At the HSE06 level, Li2Ca2BrCl5 (space group P1) shows a lattice constant a of 6.733 Å, a lattice constant b of 6.774 Å, a lattice constant c of 7.232 Å, a density of 2.373 g/cm³ and a mean distance to the nearest neighbour of 2.524 Å. At the r2SCAN+D3(BJ) level, POFCl2 (space group P21/c) (at 6 GPa) shows a lattice constant a of 8.239 Å, a lattice constant b of 5.345 Å, a lattice constant c of 8.236 Å, a density of 2.785 g/cm³, a mean distance to the nearest neighbour of 1.671 Å and a shortest distance from P to its first shell of neighbours of 1.454 Å. According to r²SCAN, CsRbTe (space group P4/nmm) ((001) in-plane biaxial strain of +1.5%) has a lattice constant a of 6.279 Å, a lattice constant c of 8.652 Å, a density of 3.368 g/cm³, a mean distance to the nearest neighbour of 3.791 Å, a shortest distance from Rb to its first shell of neighbours of 3.744 Å and a longest distance from Rb to its first shell of neighbours of 3.744 Å. At the r²SCAN level, AuAgIn4 (space group P4/mmm) shows a lattice constant a of 4.638 Å, a lattice constant c of 6.643 Å, a density of 8.878 g/cm³, a mean distance to the nearest neighbour of 2.849 Å and a mean distance from Ag to its 8 nearest neighbours of 2.857 Å. According to r²SCAN, Cd2Zn4SeS5 (space group P1) (+2% uniaxial strain along [001]) has a lattice constant a of 6.786 Å, a lattice constant b of 6.820 Å, a lattice constant c of 6.999 Å, a density of 4.562 g/cm³, a mean distance to the nearest neighbour of 2.380 Å and a shortest distance from S to its first shell of neighbours of 2.323 Å. At the r²SCAN level, Sr2Sb2O2S3 (space group C2/m) shows a lattice constant a of 13.00 Å, a lattice constant b of 3.905 Å, a lattice constant c of 9.479 Å, a density of 4.585 g/cm³, a mean distance to the nearest neighbour of 2.326 Å and a β of the conventional cell of 124.6 °. At the r²SCAN level, CaPtGe (space group Imm2) (at a pressure of 3 GPa) shows a lattice constant a of 4.310 Å, a lattice constant b of 7.207 Å, a lattice constant c of 7.416 Å, a density of 8.876 g/cm³, a mean distance to the nearest neighbour of 2.676 Å and a shortest distance from Pt to its first shell of neighbours of 2.513 Å. At the PBEsol level, TiOs (space group R-3m) shows a lattice constant a of 4.328 Å, a lattice constant c of 5.304 Å, a density of 13.79 g/cm³, a mean distance to the nearest neighbour of 2.650 Å and a mean distance from Ti to its 8 nearest neighbours of 2.651 Å. According to r²SCAN, scheelite-type CaWO4 ((001) in-plane biaxial strain of +1.5%) has a lattice constant a of 5.321 Å, a lattice constant c of 11.22 Å, a density of 6.017 g/cm³, a mean distance to the nearest neighbour of 1.897 Å, a shortest distance from O to its first shell of neighbours of 1.791 Å and a longest distance from O to its first shell of neighbours of 1.791 Å. Experiment gives unstrained CaWO4 (scheelite, I41/a) a = 5.242, c = 11.372 Å (298 K, X-ray diffraction) and a density of 6.1 g/cm³ (synthetic). According to r²SCAN, CuInSiS4 (space group I-4) (+1% biaxial strain in the (001) plane) has a lattice constant a of 5.652 Å, a lattice constant c of 9.624 Å, a density of 3.615 g/cm³, a mean distance to the nearest neighbour of 2.210 Å, a shortest distance from Cu to its first shell of neighbours of 2.306 Å and a longest distance from Cu to its first shell of neighbours of 2.306 Å. According to r²SCAN, SnGeSi3 (space group R3m) has a lattice constant a of 4.039 Å, a lattice constant c of 49.61 Å, a density of 3.917 g/cm³ and a mean distance to the nearest neighbour of 2.417 Å. At the HSE06+D3 level, LaHCl2 (space group R3m) shows a lattice constant a of 4.030 Å, a lattice constant c of 19.75 Å, a density of 3.780 g/cm³ and a mean distance to the nearest neighbour of 2.623 Å. According to PBEsol, CuInSn (space group P2_1/m) has a lattice constant a of 4.924 Å, a lattice constant b of 4.112 Å, a lattice constant c of 6.315 Å, a density of 7.763 g/cm³, a mean distance to the nearest neighbour of 2.635 Å and a β of the conventional cell of 96.26 °. At the r²SCAN level, ScSbO4 (space group Cmmm) shows a lattice constant a of 6.611 Å, a lattice constant b of 6.887 Å, a lattice constant c of 3.138 Å, a density of 5.362 g/cm³, a mean distance to the nearest neighbour of 1.996 Å and a shortest distance from Sb to its first shell of neighbours of 1.948 Å. According to r²SCAN, Cu2GeS3 (space group Cmc2_1) has a lattice constant a of 11.09 Å, a lattice constant b of 6.437 Å, a lattice constant c of 6.148 Å, a density of 4.477 g/cm³ and a mean distance to the nearest neighbour of 2.244 Å. As measured, Cu2GeS3 (β, cubic, F-43m) has a density of 4.45 g/cm³ (experimental). At the r²SCAN level, ZrNbSn (space group I4/mmm) shows a lattice constant a of 4.061 Å, a lattice constant c of 15.48 Å, a density of 7.878 g/cm³, a mean distance to the nearest neighbour of 2.902 Å and a mean distance from Sn to its 9 nearest neighbours of 2.934 Å. According to r²SCAN, In3Al2P4Sb (space group R3m) (+3% biaxial strain in the (0001) plane) has a lattice constant a of 4.255 Å, a lattice constant c of 50.39 Å, a density of 4.061 g/cm³, a mean distance to the nearest neighbour of 2.523 Å, a shortest distance from Sb to its first shell of neighbours of 2.649 Å and a longest distance from Sb to its first shell of neighbours of 2.729 Å. According to r²SCAN, BaPdH2 (space group R-3m) has a lattice constant a of 4.631 Å, a lattice constant c of 12.92 Å, a density of 5.104 g/cm³ and a mean distance to the nearest neighbour of 1.921 Å. According to HSE06+D3, Mg2Al2S3Te2 (space group P-3m1) (at a pressure of 4.5 GPa) has a lattice constant a of 3.830 Å, a lattice constant c of 15.39 Å, a density of 3.857 g/cm³, a mean distance to the nearest neighbour of 2.379 Å, a shortest distance from Te to its first shell of neighbours of 2.576 Å and a longest distance from Te to its first shell of neighbours of 2.576 Å. At the r²SCAN level, ordered Mg0.5Hg0.5S (space group R-3m) ((0001) in-plane biaxial strain of +0.5%) shows a lattice constant a of 3.962 Å, a lattice constant c of 21.48 Å, a density of 4.930 g/cm³, a mean distance to the nearest neighbour of 2.389 Å, a shortest distance from Mg to its first shell of neighbours of 2.614 Å and a longest distance from Mg to its first shell of neighbours of 2.614 Å. According to HSE06, InGa2Al3Sb6 (space group P3m1) (at a pressure of 1 GPa) has a lattice constant a of 4.371 Å, a lattice constant c of 21.46 Å, a density of 4.984 g/cm³, a mean distance to the nearest neighbour of 2.661 Å, a shortest distance from Al to its first shell of neighbours of 2.645 Å and a longest distance from Al to its first shell of neighbours of 2.669 Å. At the r²SCAN level, tetragonal YOF shows a lattice constant a of 3.833 Å, a lattice constant c of 5.450 Å, a density of 5.138 g/cm³, a mean distance to the nearest neighbour of 2.317 Å, a shortest distance from O to its first shell of neighbours of 2.236 Å and a longest distance from O to its first shell of neighbours of 2.236 Å. When YOF (P4/nmm) is measured, a = 3.91, c = 5.431 Å (tetragonal, single crystal). When YOF (phase not stated) is measured, the density is 5.18 g/cm³. At the r²SCAN level, Cs2LiAlCl6 (space group Fm-3m) (at a pressure of 1 GPa) shows a lattice constant a of 9.976 Å, a density of 3.428 g/cm³, a mean distance to the nearest neighbour of 2.613 Å, a shortest distance from Li to its first shell of neighbours of 2.642 Å, a longest distance from Li to its first shell of neighbours of 2.642 Å and a change in volume of -3.541 %. At the r²SCAN level, MgCdZn3O5 (space group Imm2) shows a lattice constant a of 3.281 Å, a lattice constant b of 3.284 Å, a lattice constant c of 23.37 Å, a density of 5.444 g/cm³ and a mean distance to the nearest neighbour of 1.995 Å. At the r²SCAN level, BaZnGa2Al (space group I-4m2) (-1% axial strain in the [001] direction) shows a lattice constant a of 4.466 Å, a lattice constant c of 11.04 Å, a density of 5.571 g/cm³, a mean distance to the nearest neighbour of 2.805 Å, a shortest distance from Al to its first shell of neighbours of 2.654 Å and a longest distance from Al to its first shell of neighbours of 2.654 Å. According to HSE06+D3, AsAt3 (space group R-3) (at 6 GPa) has a lattice constant a of 6.865 Å, a lattice constant c of 18.90 Å, a density of 9.104 g/cm³, a mean distance to the nearest neighbour of 2.824 Å, a shortest distance from At to its first shell of neighbours of 2.824 Å and a longest distance from At to its first shell of neighbours of 2.908 Å. At the r²SCAN level, CdZn5S5Se (space group P3m1) shows a lattice constant a of 3.890 Å, a lattice constant c of 19.23 Å, a density of 4.473 g/cm³ and a mean distance to the nearest neighbour of 2.356 Å. According to r2SCAN+D3(BJ), Sc4Se3SCl4 (space group Fmm2) ((001) in-plane biaxial strain of +1%) has a lattice constant a of 7.517 Å, a lattice constant b of 10.67 Å, a lattice constant c of 14.68 Å, a density of 3.332 g/cm³, a mean distance to the nearest neighbour of 2.558 Å and a shortest distance from S to its first shell of neighbours of 2.589 Å. At the PBEsol level, rock salt PbS ((111) in-plane biaxial strain of +1%) shows a lattice constant a of 5.921 Å, a density of 7.658 g/cm³, a mean distance to the nearest neighbour of 2.961 Å, a shortest distance from S to its first shell of neighbours of 2.961 Å, a longest distance from S to its first shell of neighbours of 2.961 Å and a strain normal to the (111) plane of -1.083 %. As measured, unstrained PbS (cubic, Fm-3m) has a = 5.94 Å. As measured, unstrained PbS (rock salt, Fm-3m) has a density of 7.6 g/cm³ (300 K). At the r²SCAN level, In3GaSbAs3 (space group R3m) shows a lattice constant a of 4.324 Å, a lattice constant c of 42.37 Å, a density of 5.523 g/cm³ and a mean distance to the nearest neighbour of 2.599 Å. According to r²SCAN, HfCoZn (space group Cmcm) (+1.5% axial strain in the [100] direction) has a lattice constant a of 4.043 Å, a lattice constant b of 8.816 Å, a lattice constant c of 5.007 Å, a density of 11.27 g/cm³, a mean distance to the nearest neighbour of 2.562 Å and a shortest distance from Zn to its first shell of neighbours of 2.504 Å. According to r²SCAN, Sr2Ag2AsPO8 (space group Amm2) (+2% axial strain in the [010] direction) has a lattice constant a of 7.111 Å, a lattice constant b of 6.103 Å, a lattice constant c of 9.524 Å, a density of 5.021 g/cm³, a mean distance to the nearest neighbour of 1.839 Å and a shortest distance from Ag to its first shell of neighbours of 2.275 Å.